Th2Pd2In [P4/mbm], neutral In vacancy, 30-atom cell, from the pure elements / PET-MAD-S 1.6 (machine-learned potential) / defect formation enthalpy ΔH_f: 2.32 eV
SrCaNI [R3m], neutral Sr vacancy, 28-atom cell, μ_i = μ_i(pure element) / r2SCAN+rVV10 / defect formation enthalpy ΔH_f: 4.68 eV
RbK2LaBr6 [R3], neutral native K interstitial, 40-atom cell, μ_i = μ_i(pure element) / AM05 (remark: doubtful: it includes the strain energy of another functional's geometry) / defect formation enthalpy ΔH_f: 0.38 eV
Y4AgSeS2 [P2/m], neutral Se-on-S antisite defect (site 1 of 2), 32-atom cell, μ_i = μ_i(pure element) / DFT (PBEsol) / defect formation enthalpy ΔH_f: 0.57 eV
TaCuAl2 [P4/mmm], neutral Al vacancy, 32-atom cell, μ_i = μ_i(pure element) / DFT (LDA) (remark: doubtful: it includes the strain energy of another functional's geometry) / defect formation enthalpy ΔH_f: 2.63 eV
Ta3Pd [Pm-3n], neutral C in an interstitial position, supercell size: 32 atoms, chemical potential limit: Pd-rich / r2SCAN+SOC (remark: doubtful: it includes the strain energy of another functional's geometry) / defect formation enthalpy ΔH_f: 1.32 eV
MnAu14Ge [Amm2], neutral Mn-on-Au antisite defect (site 6 of 7), 32-atom cell, μ_i = μ_i(pure element) / DFT (PBEsol) / defect formation enthalpy ΔH_f: -0.08 eV
TiTaCu [P4/nmm], neutral C in an interstitial position, 24-atom cell, μ_i = μ_i(pure element) / r2SCAN+SOC (remark: doubtful: it includes the strain energy of another functional's geometry) / defect formation enthalpy ΔH_f: -1.19 eV
Na2PbMnCl6 [R3], neutral Na vacancy (site 1 of 2), 30-atom cell, μ_i = μ_i(pure element) / hybrid DFT (HSE06) / defect formation enthalpy ΔH_f: 4.22 eV
CaHg2 [P6/mmm], neutral Hg-on-Ca antisite, 36-atom cell, Hg-rich / SevenNet-0 (machine-learned potential) / defect formation enthalpy ΔH_f: -0.10 eV
Sc2Fe3Ir [R-3m], neutral Ir-on-Fe antisite defect, 24-atom cell, μ_i = μ_i(pure element) / hybrid DFT (HSE06) (remark: doubtful: it includes the strain energy of another functional's geometry) / defect formation enthalpy ΔH_f: -1.21 eV
CoNiCu [P4mm], neutral Co-on-Ni antisite (next to 4 Cu and 8 Ni), 54-atom cell, from the pure elements / DFT (r2SCAN) / defect formation enthalpy ΔH_f: 0.04 eV
Ag12In6Sn [R-3], neutral In-on-Ag antisite defect (10-fold site), 38-atom cell, μ_i = μ_i(pure element) / hybrid DFT (HSE06) (remark: doubtful: it includes the strain energy of another functional's geometry) / defect formation enthalpy ΔH_f: -0.11 eV
Ga6AlP3As4 [Imm2], neutral Ga vacancy (site 6 of 6), 28-atom cell, μ_i = μ_i(pure element) / hybrid DFT (HSE06) (remark: doubtful: it includes the strain energy of another functional's geometry) / defect formation enthalpy ΔH_f: 4.73 eV
Ta3TiC3Si [Cm], neutral Ti-on-Ta antisite defect (site 3 of 3), 24-atom cell, μ_i = μ_i(pure element) / PET-OMAD-S (machine-learned potential) / defect formation enthalpy ΔH_f: -0.57 eV
Ba2Au6Ge3 [P31m], neutral native Au interstitial, 33-atom cell, μ_i = μ_i(pure element) / DFT (r2SCAN) / defect formation enthalpy ΔH_f: -0.25 eV
InGa2AsSb2 [Pm], neutral As vacancy (next to 4 Ga), 24-atom cell, μ_i = μ_i(pure element) / r2SCAN+D3(BJ)-ATM / defect formation enthalpy ΔH_f: 3.05 eV
FeIr2Rh [Pmm2], neutral Ir vacancy (next to 2 Fe, 6 Ir and 4 Rh), 32-atom cell, from the pure elements / PET-OMat-S (machine-learned potential) (remark: not the ground state) / defect formation enthalpy ΔH_f: 1.92 eV
SrAgO2 [P4/mmm], neutral O vacancy, 32-atom cell, from the pure elements / DFT (PBEsol) / defect formation enthalpy ΔH_f: 1.76 eV
Rh5AuIn4 [P4/mmm], neutral In vacancy (14-fold site), 40-atom cell, μ_i = μ_i(pure element) / DFT (PBEsol) / defect formation enthalpy ΔH_f: 3.06 eV
KNaMg2P2 [P4mm], neutral P vacancy (site 1 of 2), 24-atom cell, from the pure elements / SevenNet-0 (machine-learned potential) / defect formation enthalpy ΔH_f: 2.68 eV
NiAu4Cu2 [I4/mmm], neutral Au-on-Ni antisite defect, 28-atom cell, μ_i = μ_i(pure element) / DFT (r2SCAN) / defect formation enthalpy ΔH_f: 0.14 eV
Zr5AlSb3 [P63/mcm], neutral Zr-on-Al antisite defect, 36-atom cell, μ_i = μ_i(pure element) / DFT (PBEsol) / defect formation enthalpy ΔH_f: 2.40 eV
Mo3Cr2N5 [P-6m2], neutral C in an interstitial position, 40-atom cell, μ_i = μ_i(pure element) / DFT (PBEsol) / defect formation enthalpy ΔH_f: 4.25 eV